DFT results

| formula | case | functional | remark | result |
|---|---|---|---|---|
| β-Si3N4(0001) with 6.0 OH and 6.0 NH per nm², carrying the product of O-H* + Mo(C6H6)2 → O-Mo(C6H6)(C6H6·H)* | reaction Mo(C6H6)(C6H6·H)* + H2 → MoH(C6H6)(C6H6·H)* + H* (with that H on an atom that held the fragment), 1.50 nm² cell | HSE06-D3(BJ)//r2SCAN+rVV10 | not checked against measurements; a higher saddle may lie on the way; a lower path may exist; the slab has a lower form | barrier height measured from the adsorbed state 0.98 eV; apparent barrier (transition state vs. separated reactants) 0.88 eV |
| amorphous HfO2 film surface with an areal OH density of 6.7/nm² | reaction C8H17S* + H2O → OctSH + OH* at a full inhibitor layer of 1-octanethiol (bound by OctSH + OH* → C8H17S* + H2O; 4.2 per nm²), 1.19 nm² cell | HSE06-D3(BJ)//r2SCAN+rVV10 | r2SCAN+rVV10 missed its lab check on layers' densities and losses; one patch of a glass that a learned potential made | barrier height measured from the adsorbed state 0.91 eV; apparent barrier (transition state vs. separated reactants) -0.09 eV; reaction energy from the separated reactants to the adsorbed products -1.25 eV; reaction energy between isolated reactants and isolated products 0.38 eV; product desorption energy 1.64 eV |
| TiN(111), with a full layer of O in the places of the next N, and H on one O in three | reaction C6H11O* + H* → C6H12O at a full inhibitor layer of 3-hexyne (bound by hexyne + H* → C6H11*; 3.1 per nm²), 1.62 nm² cell | rev-vdW-DF2//r2SCAN+rVV10 | r2SCAN+rVV10 missed its lab check on layers' densities and losses | barrier height 1.68 eV; reaction energy before product desorption 1.52 eV; E_rxn, separated final state 2.31 eV; product desorption energy 0.79 eV |
| H/Si(110) (1 H on each first-layer Si) | reaction MoCl5 → MoCl5* (in which the surface's Si-Si bond parts), 1.25 nm² cell | HSE06-D3(BJ)//r2SCAN+rVV10 | r2SCAN+rVV10 missed its lab check on barriers; its electronic state is in doubt | barrier height measured from the adsorbed state 0.42 eV; apparent barrier (transition state vs. separated reactants) -0.20 eV |
| amorphous Al2O3 film surface with an areal OH density of 7.2/nm² | reaction [C6H5N]H* + MoO2(acac)2 → [C6H5N]MoO2(acac)* + Hacac (MoO2(acac)2 = bis(acetylacetonato)dioxomolybdenum) at a full inhibitor layer of aniline (bound by aniline + OH* → C6H6N* + H2O; 4.5 per nm²), less one molecule per cell,, 1.11 nm² cell | r2SCAN+rVV10 | not checked against measurements; crowded by its periodic images; one patch of a glass that a learned potential made; the slab has a lower form | barrier height measured from the adsorbed state 1.59 eV |
| (101) face of α-cristobalite (SiO2) bearing 4.9 OCH3 groups per square nanometer | reaction Mo(CO)6 → Mo(CO)5* + CO, 1.63 nm² cell | optB88-vdW//r2SCAN+rVV10 | r2SCAN+rVV10 missed its lab check on barriers; a lower, reacted state exists | barrier height measured from the adsorbed state 1.34 eV |
| Mo(110) with a (2×1) array of threefold-coordinated O adatoms at a coverage of 0.5 ML | reaction MoO2Cl2 → MoO2Cl* + Cl*, 1.12 nm² cell | rev-vdW-DF2//r2SCAN+rVV10 | r2SCAN+rVV10 missed its lab check on barriers; a bond of the adsorbed molecule is much longer than in the gas; a lower path may exist; its electronic state is in doubt; other bonds change too; the path was followed in a higher electronic state | barrier height measured from the adsorbed state 0.43 eV |
| W(110) with a (2×1) array of threefold-coordinated O adatoms at a coverage of 0.5 ML | reaction Ru(tmm)(CO)3 → C7H5O3Ru* + H* (by C-H scission, on the surface's metal atoms; Ru(tmm)(CO)3 = tricarbonyl(trimethylenemethane)ruthenium), 1.13 nm² cell | rev-vdW-DF2//r2SCAN+rVV10 | r2SCAN+rVV10 missed its lab check on barriers; a bond of the adsorbed molecule is much longer than in the gas; a lower, reacted state exists; a structure isn't fully relaxed; the saddle may be that of another motion | barrier height measured from the adsorbed state 0.99 eV |